r2SCAN+rVV10 run on SnMoN2 (P-6m2) finished: theoretical density = 8.41 g/cc, E_hull (compound itself excluded from the hull) = 259 meV atom⁻¹, crystal binding energy relative to isolated atoms = 4.88 eV atom⁻¹, Fermi-level density of states = 0.26 per eV per atom
r2SCAN+rVV10 run on Bi2ZrSnS6 (Pmn21), non-spin-polarized finished: theoretical density = 5.36 g/cc, crystal binding energy relative to isolated atoms = 4.15 eV atom⁻¹
DFT-r2SCAN run on tellurium trioxide(110) (C2) finished: surface energy σ = 0.35 J m-2
DFT-r2SCAN run on IrCuSi2 (P21/m) finished: theoretical density = 9.26 g/cc, E_hull (compound itself excluded from the hull) = 106 meV atom⁻¹, crystal binding energy relative to isolated atoms = 5.45 eV atom⁻¹, Fermi-level density of states = 0.25 per eV per atom
r2SCAN+rVV10 run on Ge2TeS6 (P2) finished: theoretical density = 3.36 g/cc, E_hull (compound itself excluded from the hull) = 57 meV atom⁻¹, crystal binding energy relative to isolated atoms = 3.44 eV atom⁻¹
DFT-r2SCAN run on phosphorus pentoxide (I-43m) finished: calculated band gap = 6.62 eV [measured: P4O10 (amorphous): optical gap 8.6 eV (UV absorption edge)]
DFT-HSE06 run on BaTcO3 (Pm-3m) finished: mean atomic volume = 13.0 Å³/atom
r2SCAN+rVV10 run on WFeBi2 (P-3m1) (remark: the magnetic order is undecided) finished: total magnetic moment per atom = 0.59 μB per atom